Computed values

With vdW-DF-C09, we obtain for a (110) surface slab of Pt5Ta (about 14 Å thick ({311} on the underlying cubic axes), with Pd for the outermost Pt) an electronic density of states near the Fermi level (within about 0.2 eV) of 0.608 states/eV per atom.

With BEEF-vdW, we obtain for Ag2CuSbSe4 [I-42m] an electronic density of states near the Fermi level (within about 0.2 eV) of 0.237 states/eV per atom.

With r2SCAN+rVV10, we obtain for CuMo(110) surface [P4/mmm, No. 123] (9.1 Å film) an electronic density of states near the Fermi level (within about 0.2 eV) of 1.148 states/eV per atom.

With r2SCAN+D3(BJ)+SOC, we obtain for a free-standing 2D crystal of PtNbS2Se2 [Pm, No. 6] (2 layers) an electronic density of states near the Fermi level (within about 0.2 eV) of 0.527 states/eV per atom.

With r2SCAN, we obtain for InHf4MgN2(11-20) surface [P-6m2, No. 187] (6.4 Å film) an electronic density of states near the Fermi level (within about 0.2 eV) of 0.543 states/eV per atom.

With TM, we obtain for Ni3W(0001) surface [P6_3/mmc, No. 194] (6.3 Å film) an electronic density of states near the Fermi level (within about 0.2 eV) of 0.675 states/eV per atom.

Calculations on PdSbF6(001) surface [Fm-3m, No. 225] (4.2 Å film) with WC yield an electronic density of states near the Fermi level (within about 0.2 eV) of 0.334 states/eV per atom.

With vdW-DF3-opt2, we obtain for SnGaAg2Ba [P4/nmm, No. 129] an electronic density of states near the Fermi level (within about 0.2 eV) of 0.537 states/eV per atom.

Calculations on a (001) film of Ag4Cu (about 11 Å thick ({103} on the underlying tetragonal axes), with Au for the outermost Ag) with HISS yield an electronic density of states near the Fermi level (within about 0.2 eV) of 0.222 states/eV per atom.

Calculations on Zn4Ag [C2/m, No. 12] with HLE17 yield an electronic density of states near the Fermi level (within about 0.2 eV) of 0.288 states/eV per atom.

Calculations on HfN(10-10) surface [P6_3/mmc, No. 194] (5.4 Å film) with r2SCAN yield an electronic density of states near the Fermi level (within about 0.2 eV) of 0.413 states/eV per atom.

With PBEsol, we obtain for NiBaGe2(11-20) surface [R-3m, No. 166] (4.1 Å film) an electronic density of states near the Fermi level (within about 0.2 eV) of 0.850 states/eV per atom.

Calculations on Au2Sc3Mg [P4/mmm, No. 123] with r2SCAN yield an electronic density of states near the Fermi level (within about 0.2 eV) of 0.756 states/eV per atom.

Calculations on AsP [P21/m] with HSE06+D3(BJ) yield an electronic density of states near the Fermi level (within about 0.2 eV) of 0.046 states/eV per atom.

With rVV10, we obtain for a free-standing 2D crystal of Mo2NbSSe5 [Cm, No. 8] (1 layer) an electronic density of states near the Fermi level (within about 0.2 eV) of 0.453 states/eV per atom.

Calculations on AlTi2N [P6_3/mmc, No. 194] with LDA yield an electronic density of states near the Fermi level (within about 0.2 eV) of 0.462 states/eV per atom.

Calculations on the (101) surface of Ni3CuAl2 [P4/mmm] (8.2 Å film) with PBEsol yield an electronic density of states near the Fermi level (within about 0.2 eV) of 0.556 states/eV per atom.

With r2SCAN+SOC, we obtain for the (110) surface of WPt2Ge3 [Pmc21] (10.1 Å film) an electronic density of states near the Fermi level (within about 0.2 eV) of 0.370 states/eV per atom.

Calculations on AgAu2(100) surface [Pnma, No. 62] (5.8 Å film) with vdW-DF-C09 yield an electronic density of states near the Fermi level (within about 0.2 eV) of 0.298 states/eV per atom.

With r2SCAN, we obtain for Ga2Zn2MgBa(11-20) surface [P-3m1, No. 164] (6.6 Å film) an electronic density of states near the Fermi level (within about 0.2 eV) of 0.327 states/eV per atom.

Calculations on BiCu3Se4(010) surface [Pmn2_1, No. 31] (13.7 Å film) with PBEsol yield an electronic density of states near the Fermi level (within about 0.2 eV) of 0.722 states/eV per atom.

With r2SCAN+SOC, we obtain for Al3Pt2Sr2 [C2/m, No. 12] an electronic density of states near the Fermi level (within about 0.2 eV) of 0.379 states/eV per atom.

With LDA, we obtain for the (101) surface of CaPd4Sn2 [I4/mcm] (11.6 Å film) an electronic density of states near the Fermi level (within about 0.2 eV) of 0.448 states/eV per atom.

Calculations on TaSi2C3 [P3m1, No. 156] with r2SCAN yield an electronic density of states near the Fermi level (within about 0.2 eV) of 0.437 states/eV per atom.

With mBEEF, we obtain for CuNiCa2 [R3m, No. 160] an electronic density of states near the Fermi level (within about 0.2 eV) of 0.659 states/eV per atom.

Calculations on MoZrN(100) surface [P4/nmm, No. 129] (6.4 Å film) with r2SCAN+SOC yield an electronic density of states near the Fermi level (within about 0.2 eV) of 0.816 states/eV per atom.

Calculations on the (110) surface of Pd8Si2S [C2/m] (3.8 Å film) with PBEsol yield an electronic density of states near the Fermi level (within about 0.2 eV) of 0.446 states/eV per atom.

With r2SCAN, we obtain for Sc4CNO2(100) surface [I4/mmm, No. 139] (9.0 Å film) an electronic density of states near the Fermi level (within about 0.2 eV) of 0.164 states/eV per atom.

With HSE06, we obtain for MoTa2Ti6(11-20) surface [P-3, No. 147] (3.9 Å film) an electronic density of states near the Fermi level (within about 0.2 eV) of 0.873 states/eV per atom.

Calculations on AlZn5Ag4(110) surface [P4/mmm, No. 123] (7.9 Å film) with r2SCAN yield an electronic density of states near the Fermi level (within about 0.2 eV) of 0.312 states/eV per atom.

Calculations on a (100) surface slab of AgNbHf (about 8 Å thick, with Au for the outermost Ag) with PBEsol yield an electronic density of states near the Fermi level (within about 0.2 eV) of 0.824 states/eV per atom.

With r2SCAN, we obtain for In2Cu2Sb [C2/m, No. 12] an electronic density of states near the Fermi level (within about 0.2 eV) of 0.322 states/eV per atom.